{"compound": "Li3Cu2Ga5Se10", "space_group": "C222", "method": "r2SCAN+rVV10", "ρ_calc [g/cm3]": 4.80, "ΔE vs. competing phases [meV per atom]": 8, "E_coh [eV atom⁻¹]": 3.61}
{"compound": "OsO₂F", "space_group": "C222₁, No. 20", "method": "r2SCAN+rVV10", "ρ_calc [g/cm3]": 8.97, "E_coh [eV atom⁻¹]": 5.15, "D(E_F) [per eV per atom]": 0.109}